{"formula": "amorphous In-Ga-Zn-O (In:Ga:Zn = 3:1:2)", "case": "O atom (bonded to 3 In and 1 Zn; 3.63 Å from the defect) at interstitial H (charge +1; as a hydroxyl; nearest metals Zn at 2.5 Å, In at 2.5 Å, In at 2.8 Å, In at 2.9 Å and Ga at 2.9 Å)", "xc": "HSE06 on r2SCAN geometries", "remark": "such values missed their lab check; a learned potential made the glass", "quadrupole coupling C_Q of ¹⁷O [MHz]": -1.59}